Simulation summary

With LDA, we obtain for ScRu4Sn6(001) (#121) (d_slab = 4.9 Å) (remark: doubtful) a density of states within about 0.2 eV of the Fermi level of 1.137 states/eV per atom.
With PBEsol, we obtain for LaY2ScIn4(11-20) (#166) (d_slab = 13.1 Å) a density of states within about 0.2 eV of the Fermi level of 0.852 states/eV per atom.
Calculations on IrAl3(100) (#136) (d_slab = 13.1 Å) with PBEsol yield a density of states within about 0.2 eV of the Fermi level of 0.372 states/eV per atom.
With PBEsol, we obtain for Li2AuSn2 (#141) a density of states within about 0.2 eV of the Fermi level of 0.271 states/eV per atom.
With r2SCAN, we obtain for a (100) thin film of CaPt2Ga2 (≈8-Å-thick layer with the outermost Ca substituted by Eu, indices in the ordered crystal's lattice basis) a density of states within about 0.2 eV of the Fermi level of 0.576 states/eV per atom, a spin polarisation near the Fermi level of 25.94 % and a largest spin moment on one atom of 6.530 μB.
With HISS, we obtain for IrCo7Ni2(100) (#12) (d_slab = 12.5 Å) a density of states within about 0.2 eV of the Fermi level of 0.212 states/eV per atom, a spin polarisation near the Fermi level of 10.72 % and a largest spin moment on one atom of 2.263 μB.
Calculations on a (100) thin film of SrMgAg5 (approximately 7 Å thick, with Li on the outermost Ag sites) with PBEsol yield a density of states within about 0.2 eV of the Fermi level of 0.535 states/eV per atom.
Calculations on Mn6Ge2P(10-10) (#189) (d_slab = 21.9 Å) with HSEsol yield a density of states within about 0.2 eV of the Fermi level of 0.420 states/eV per atom, a spin polarisation near the Fermi level of -21.46 % and a largest spin moment on one atom of 4.000 μB.
With WC, we obtain for Ni3Sn-type La3Al(0001) (d_slab = 8.1 Å) a density of states within about 0.2 eV of the Fermi level of 1.239 states/eV per atom.
Calculations on ZrMoN (#129) with r2SCAN-L yield a density of states within about 0.2 eV of the Fermi level of 0.424 states/eV per atom.
Calculations on Cu2GeSTe2(100) (#44) (d_slab = 8.3 Å) with PBEsol yield a density of states within about 0.2 eV of the Fermi level of 0.586 states/eV per atom.
Calculations on PtCu4(110) (#139) (d_slab = 7.7 Å) with optB88-vdW yield a density of states within about 0.2 eV of the Fermi level of 0.387 states/eV per atom.
Calculations on ZrPS(100) (#129) (d_slab = 8.9 Å) with r2SCAN yield a density of states within about 0.2 eV of the Fermi level of 0.515 states/eV per atom.
Calculations on Ca3Mg2Ag (#123) with r2SCAN yield a density of states within about 0.2 eV of the Fermi level of 0.758 states/eV per atom.
With r2SCAN+rVV10, we obtain for ScCoP(010) (#62) (d_slab = 9.3 Å) a density of states within about 0.2 eV of the Fermi level of 0.646 states/eV per atom.
Calculations on SrAg2GeSi(100) (#107) (d_slab = 6.6 Å) with HISS yield a density of states within about 0.2 eV of the Fermi level of 0.253 states/eV per atom.
Calculations on a (110) film of La2AlSi (about 10 Å thick (on the ordered crystal's own axes)) with PBEsol yield a density of states within about 0.2 eV of the Fermi level of 0.743 states/eV per atom.
With PBEsol, we obtain for the (10-10) surface of ErAgSi (P-62m) (6.0 Å film) a density of states within about 0.2 eV of the Fermi level of 2.769 states/eV per atom, a spin polarisation near the Fermi level of -79.14 % and a largest spin moment on one atom of 2.607 μB.
With r2SCAN, we obtain for the (110) surface of NbW2Si6 (I4/mmm) (6.8 Å film) a density of states within about 0.2 eV of the Fermi level of 0.617 states/eV per atom.
Calculations on the (110) surface of Sc2Pd2Ge (C2/c) (9.5 Å film) with PBEsol yield a density of states within about 0.2 eV of the Fermi level of 0.695 states/eV per atom.
Calculations on CsCuAs (#12) with LDA yield a density of states within about 0.2 eV of the Fermi level of 0.734 states/eV per atom.
Calculations on UFe2Si2(100) (#139) (d_slab = 3.9 Å) with PBEsol+SOC yield a density of states within about 0.2 eV of the Fermi level of 0.885 states/eV per atom and a largest spin moment on one atom of 0.000 μB.
Calculations on Sc5Co4Ga(110) (#123) (d_slab = 4.4 Å) with PBEsol yield a density of states within about 0.2 eV of the Fermi level of 0.981 states/eV per atom and a largest spin moment on one atom of 0.000 μB.
Calculations on Ag7Cu(110) (#123) (d_slab = 4.0 Å) with r2SCAN yield a density of states within about 0.2 eV of the Fermi level of 0.286 states/eV per atom.
With r2SCAN, we obtain for SrRhNiSb2 (#129) a density of states within about 0.2 eV of the Fermi level of 0.695 states/eV per atom.
With PBEsol, we obtain for a (100) thin film of SrMgPd (approximately 8 Å thick, with Au on the outermost Pd sites) (remark: doubtful) a density of states within about 0.2 eV of the Fermi level of 0.523 states/eV per atom.
Calculations on a 2D slab of zirconium(IV) telluride (#166) (1-layer slab) with r2SCAN+D3(BJ) yield a density of states within about 0.2 eV of the Fermi level of 0.252 states/eV per atom.
With v2-sregTM, we obtain for Mg3La3IrPd2(10-10) (#189) (d_slab = 6.5 Å) a density of states within about 0.2 eV of the Fermi level of 0.717 states/eV per atom.
With HSEsol, we obtain for the (111) surface of UIr3 (Pm-3m) (9.2 Å film) a density of states within about 0.2 eV of the Fermi level of 0.723 states/eV per atom.
Calculations on MoIr2Al(110) (#123) (d_slab = 6.0 Å) with PBEsol yield a density of states within about 0.2 eV of the Fermi level of 0.962 states/eV per atom.
Calculations on the (100) surface of Ag2In2Sn (P4/mbm) (8.2 Å film) with HSE06 (remark: doubtful) yield a density of states within about 0.2 eV of the Fermi level of 0.362 states/eV per atom.
With r2SCAN, we obtain for MgIr4(110) (#87) (d_slab = 12.9 Å) a density of states within about 0.2 eV of the Fermi level of 0.767 states/eV per atom.